| formula | space group | system | functional | remark | result |
|---|---|---|---|---|---|
| Nb on W's site beside F on Se's site in free-standing monolayer 2H-WSe2 | - | - | DFT-HSE06 | not checked against measurements | formation energy when neutral (from bcc Nb, F2 gas, bcc W and solid Se) -2.72 eV |
| ordered Hf0.5Zr0.5O2 | Pc | Ag-on-Hf substitution (AgHf), polar orthorhombic phase, Hf and Zr in alternate (001) planes, charge 0, spin 1/2, about C1 symmetry, nucleus: Hf with 7 O at 2.09 to 2.25 Å, 3.79 Å from the atom with the most spin | PBEsol on HSE06 geometries | hardly checked against measurements for such a metal; the isotropic part lacks core polarization | isotropic ¹⁷⁷Hf hyperfine coupling a -8.28 MHz; axial ¹⁷⁷Hf hyperfine coupling b (A∥ = a + 2b) 0.84 MHz |
| polar orthorhombic (Pca21) Hf0.75Zr0.25O2 with Ca on 3.12% of the cation sites and compensating vacancies on 1.56% of the O sites | - | stress-free, one quasi-random Hf23Zr8CaO63 cell | DFT (LDA) | not checked against measurements | Hill bulk modulus 229 GPa; Hill shear modulus 110 GPa |
| unsupported 6-cation-layer ZrO2 (001) slab cleaved from the monoclinic P21/c phase | - | 2×1 cell, bare, doped with 1 Al for Zr and 1 F for O per 54 Å² cell, dopants in the outermost cation layer | one-shot HSE06 on r2SCAN+rVV10 orbitals and geometries | not checked against measurements | solution energy (taking up corundum and HF and giving off monoclinic ZrO2 and H2O) -1.370 eV per Al |
| clean Si0.5Ge0.5(100)-p(2×2) with buckled dimers | - | etch step CH3Cl(g) → CH3 (on 1 Ge) + Cl (on 1 Si) (CH3Cl breaking its C-Cl bond), 1.22 nm² cell | HSE06-D3(BJ)//r2SCAN+rVV10 | not checked against measurements; one random arrangement of the alloy | activation barrier (from the adsorbed state) 0.32 eV; transition-state energy (relative to the separated reactants) -0.34 eV; reverse barrier 2.44 eV; overall barrier (largest rise from any state to a later one) 0.32 eV |
| hydroxylated β-Ga2O3 substrate, (010) face, OH site density 5.8 nm^-2 (terminal) and 5.8 nm^-2 (bridging) | - | reaction O-H* + Sn(OMe)4 → O-Sn(OMe)3* + MeOH (first ligand exchange), 1.37 nm² cell | HSE06-D3(BJ)//r2SCAN+rVV10 | r2SCAN+rVV10 missed its lab check on barriers; a higher saddle may lie on the way; other bonds change too | activation barrier (from the adsorbed state) 1.47 eV |
| amorphous In-Ga oxide (In:Ga = 1:2) | - | Ga atom (bonded to 4 O; 3.61 Å from the defect) at an O vacancy holding one H (charge -1; as H on metal; the missing O was bonded to 3 Ga; nearest metals Ga at 1.9 Å, Ga at 2.1 Å, Ga at 2.4 Å, Ga at 2.7 Å and Ga at 3.4 Å) | HSE06 on r2SCAN geometries | such values missed their lab check; a learned potential made the glass; it may ionize in a larger cell; metals trap two of the electrons, and in HSE06 such forms are almost never as stable as charge +1; the sign means little, as η is near 1 | quadrupole coupling C_Q of ⁷¹Ga -29.5 MHz |
| a 2-atom Pt cluster on hydroxylated monoclinic HfO2(-111), with 2.3 terminal OH and 2.3 bridging OH per nm² | - | lowest form found, unreacted with the surface | DFT-PBEsol | the same calculation in r2SCAN+rVV10 missed its lab check; rests on an intact structure that is metastable against reacting with the surface; the program warned about an electronic state | binding energy per atom against free atoms (positive if bound) 3.68 eV |
| atomic I adsorbed on Ru(0001) precovered with 1.3 cod per nm² | - | 1.59 nm² cell, cod: 1,5-cyclooctadiene | optB88-vdW//rev-vdW-DF2 | the same calculation in rev-vdW-DF2 missed its lab check on clean surfaces; the clean surface's cell may differ in width | change in adsorption energy from the clean surface (positive if weaker) 0.02 eV |
| an As vacancy near the interface of HfO2 on GaAs(110) | - | 7.1 Å into the GaAs from interface 1, the upper (110) face of GaAs against HfO2, at a site bonded to 4 Ga | DFT-HSE06 | one site in one model; the defect moves or rebonds away from this site | net spin moment (charge state -3) 0.00 μB; shortest distance across the vacancy, Ga-Ga (charge state -3) 2.40 Å |
| reaction Al(C2H5)3Cl* + TiCpCl2* → Ti(C2H5)CpCl2* + Al(C2H5)2Cl* on Al-terminated Al3Ti(110) | - | - | harmonic transition-state theory on r2SCAN+rVV10//rev-vdW-DF2 | the same calculation in rev-vdW-DF2 missed its lab check on barriers; may include the slab's own magnetism; only an estimate, as no saddle converged | log10 of the forward rate constant in s⁻¹ (200 °C, per site at unit coverages) -7.6; log10 of the forward rate constant in s⁻¹ (300 °C, per site at unit coverages) -4.2; log10 of the forward rate constant in s⁻¹ (400 °C, per site at unit coverages) -1.8 |
| an N vacancy with added OH near the interface of Si3N4 on the polar faces of GaN | - | 1.2 Å into the amorphous Si3N4 from interface 1, the Ga face, (0001), of GaN against Si3N4 | DFT-r2SCAN | one site in one model; the passivant doesn't stay bonded at the defect; not checked against measurements | binding energy (positive if bound) relative to a free OH radical (charge +2 before and after) 7.65 eV; binding energy (positive if bound) relative to a free OH radical (charge +1 before and after) 5.55 eV; binding energy (positive if bound) relative to a free OH radical (charge 0 before and after) 6.27 eV; binding energy (positive if bound) relative to a free OH radical (Fermi level at the VBM of GaN) 7.15 eV; binding energy (positive if bound) relative to a free OH radical (Fermi level at mid-gap of GaN) 6.46 eV; binding energy (positive if bound) relative to a free OH radical (Fermi level at the CBM of GaN) 6.21 eV |
| amorphous InGaZnO4 (cooled at 270 K/ps) | - | O atom (neighbours Ga at 1.85 Å (which has 4 O), Ga at 1.85 Å (4 O), In at 2.26 Å (5 O); 2.37 Å from the defect) at an O vacancy (charge +2; the missing O was bonded to 2 Ga and 1 Zn; nearest metals Ga at 2.1 Å, Ga at 2.7 Å, Zn at 2.7 Å, Ga at 3.4 Å and Zn at 3.9 Å), 1 eV broadening, energy scale calibrated to ZnO's measured peak | r2SCAN with a full core hole | such values missed their lab check; a learned potential made the glass | onset of the O K-edge absorption (where the cross-section reaches 0.25 Mb) 532.44 eV; centroid of the O K-edge absorption (over 528 to 548 eV) 538.57 eV; peak energy of the O K-edge absorption (1st of 2 peaks) 534.0 eV; peak energy of the O K-edge absorption (2nd of 2 peaks) 539.1 eV |
| gas-phase silylation Mo(CH2CHCH2)Cp(CO)2 + SiHCl3 → Mo(SiCl3)Cp(CO)2 + CH3CHCH2 | - | - | PBE0-D3(BJ)//ωB97X-D3(BJ) | not checked against measurements; an atom bridges the metal and another atom in the product | reaction enthalpy at 298 K 28.4 kJ/mol |
| transition state of the gas-phase ligand exchange TaH3Cp2 + Al(CH3)3 → TaH2(CH3)Cp2 + AlH(CH3)2 | - | singlet path | ωB97X-D3(BJ) | - | magnitude of the imaginary frequency 319 cm-1; Ta-Al distance (additional bond between the two reactants) 3.23 Å; Ta-Al Mayer bond order (additional bond between the two reactants) 0.23; total Hirshfeld charge on the first reactant's atoms 0.35 e |
| SiO2(101) (α-cristobalite, 4.9 single silanols/nm²) | - | band of the O-H stretch of OH bonded to Ru and Si (one mode per cell) at the reacting site after the step O-Ru(C5H5)* + HCOOH → O-Ru(O2CH)* + CpH (earlier: RuCp2 binds at O-H and loses Cp as CpH), 1.6 nm² cell | rev-vdW-DF2 | not checked against measurements; the product may have lower forms | infrared intensity (per cell, field normal to the surface) 30 km/mol |